DFT results

Compound & Symmetry & System & Theory & Remark & Result \\
\hline
SiCl3(a) → SiCl2(a) + Cl(a) on the (110) face of CsCl-prototype RuSi terminated by both Ru and Si & - & - & harmonic transition-state theory on optB88-vdW//rev-vdW-DF2 & the same calculation in rev-vdW-DF2 missed its lab check on barriers; the saddle is mainly another motion than the bond's breaking & log10 of the rate constant of the forward reaction in s⁻¹ at 200 °C 4.7; log10 of the rate constant of the forward reaction in s⁻¹ at 300 °C 6.2; log10 of the rate constant of the forward reaction in s⁻¹ at 400 °C 7.3; log10 kb (s⁻¹ per site, unit coverages) at 300 °C 9.3 \\
zinc-blende GaAs & F-43m & Si on Ga's site, in its lowest form at each charge & r2SCAN meta-GGA & - & isotropic elastic dipole in charge state +1 with the Fermi level at the VBM (positive for lattice expansion) -0.8 eV \\
MgO & Fm-3m, no. 225 & carbon on the magnesium site, charge +2, C relaxed off the site, no free-carrier scattering, 1e20 defects/cm³ & HSE06 (partly with r2SCAN force constants) + T-matrix and Boltzmann transport & the same calculation in r2SCAN missed its lab check on dopants that give free carriers & average phonon-defect relaxation rate 1/τ at 2 THz, mass mismatch only 0.023 ns⁻¹; average phonon-defect relaxation rate 1/τ at 3 THz, mass mismatch only 0.12 ns⁻¹; average phonon-defect relaxation rate 1/τ at 4 THz, mass mismatch only 0.37 ns⁻¹; average phonon-defect relaxation rate 1/τ at 6 THz, mass mismatch only 2.0 ns⁻¹; average phonon-defect relaxation rate 1/τ at 8 THz, mass mismatch only 8.5 ns⁻¹; average phonon-defect relaxation rate 1/τ at 12 THz, mass mismatch only 14 ns⁻¹ \\
one Ag atom on a free-standing octahedral (1T) TiS2 monolayer missing one S atom from the upper face and a nearest S atom from the lower face & - & - & RPBE on r2SCAN+rVV10 geometries & the same calculation in r2SCAN+rVV10 missed its lab check; the empty opening is metastable & maximum binding energy over all sites, relative to the free atom (positive = bound) 1.42 eV; energy of the transition state for crossing the sheet, with the free atom as zero -0.16 eV; energy of the lowest-energy site referenced to the adatom on the pristine sheet -0.12 eV; energy difference between the penetration transition state and an adatom on the pristine sheet, positive if the transition state is higher 1.14 eV \\
adsorbate-free Ir(111) & - & surface Ir atom (bonded to 9 Ir, and to Cl of the adsorbate; level with the adsorbate-free surface's top heavy atom; one of 4 alike) beside reacted SiMeCl3 (split into CH3Cl2Si (on Ir) and Cl (on Ir)), coverage 0.98 per nm² & r2SCAN+rVV10 & other products may be lower & shortest Ir–Ir bond length 2.63 Å; longest Ir–Ir bond 2.79 Å; iridium–chlorine bond distance to the adsorbate 2.50 Å \\
4H-SiC & P63mc, no. 186 & boron on the carbon site, on the 2a site with 4 Si neighbours at a mean 1.89 Å & HSE06 hybrid DFT & a charge may not be stable; not checked against measurements & 300 K emission peak width (FWHM) for capture of a CBM electron by the 0 charge state 0.46 eV \\
W((CH3)3CN)(N(CH3)2)2 adsorbed on Si-terminated tetragonal WSi2(112) & - & - & rev-vdW-DF2 & - & net Bader charge of the adsorbate -0.71 e; ΔΦ_ads at an area of 1.66 nm² per adsorbate -1.11 eV; wavenumber of the stiffest harmonic adsorbate mode 3035 cm-1 \\
bare Cu(111) substrate & - & ordered monolayer of the carboxylic acid C12H25NO2 (R-COOH → RCOO* + ½ H2, R = 11-aminoundecyl) & r2SCAN+rVV10 on rev-vdW-DF2 geometries & this kind of calculation missed its lab check & surface density that minimises the energy per adsorbed molecule (3.64, 4.55 and 5.21 compared) 4.55 molecules/nm² \\